Formula; Space group; System; Method; Remark; Top optical phonon [cm⁻¹]
In5AsSb4; R3m; -; PBEsol; without LO-TO splitting; 203
Mg3O8Si2Zn; #166; -; rigid-ion Morse (force field); without LO-TO splitting; 883
Se2SnSr; #166; -; PBEsol; without LO-TO splitting; 149
Al3Cu2Y; #191; shear strain of +1.5% between the [0001] and [11-20] directions; r2SCAN; without LO-TO splitting; 472
Ag3Co2Ti3; #189; -; EAM (force field); without LO-TO splitting; 284
MoO8V2; #35; (001) in-plane biaxial strain of +1%; PBEsol; without LO-TO splitting; 952
ZrAuAl; F-43m; -; r2SCAN; without LO-TO splitting; 255
FO2Sb; #9; -; HSE06+D3(BJ); without LO-TO splitting; 931
Ga2NP; #115; -; SevenNet-l3i5+D3(BJ) (machine-learned potential); without LO-TO splitting; 446
Au2InO4; I41/a; -; PBEsol; without LO-TO splitting; 552
AgBiSr; #186; -; r2SCAN; without LO-TO splitting; 135
AgAl3Co2; #123; -; PBEsol; without LO-TO splitting; 375
SSe3SnZn3; #25; -; r2SCAN; without LO-TO splitting; 290
LaPt2ScZn; #119; -; HSEsol; without LO-TO splitting; 245
CoZn; #221; -; MACE-MPA-0 (machine-learned potential); without LO-TO splitting; 233
AlNTiV; #187; -; PET-MAD-S 1.6 (machine-learned potential); without LO-TO splitting; 564
ZrPd2Au; I4/mmm; at 20 GPa; EAM (force field); without LO-TO splitting; 244
CaH6IrNa; #216; -; MACE-MPA-0 (machine-learned potential); without LO-TO splitting; 2026
NiV; #11; under uniaxial strain of -1.6% in the [010] direction; MEAM (force field); without LO-TO splitting; 358
Ge5Pb; #44; -; r2SCAN; without LO-TO splitting; 277
InMgRh2; #225; -; LDA; without LO-TO splitting; 291
S8Ti3Zr; #166; -; PBEsol; without LO-TO splitting; 373
La2PSe; #123; -; PET-OMat-S (machine-learned potential); without LO-TO splitting; 212
Sc3CoAl3Sn2; P-62m; -; PBEsol; without LO-TO splitting; 373
SrAg2PbCl6; R-3; -; r2SCAN; without LO-TO splitting; 228
Al2PSb; P3m1; +2% biaxial strain in the (0001) plane; r2SCAN; without LO-TO splitting; 410
YZn; #221; with the lattice vectors of MgY; LDA; without LO-TO splitting; 88
ILuO; #129; -; r2SCAN+D3(BJ); without LO-TO splitting; 551
SeV; #194; (0001) in-plane biaxial strain of -1.6%; MACE-MPA-0 (machine-learned potential); "not the ground state; without LO-TO splitting"; 204
Nb3Ni2Ta; #38; (100) in-plane biaxial strain of -0.8%; PET-MAD-S 1.6 (machine-learned potential); without LO-TO splitting; 260
Hg4S3Se; #31; -; r2SCAN; without LO-TO splitting; 272
SnTe8V4; #216; -; SevenNet-l3i5 (machine-learned potential); without LO-TO splitting; 244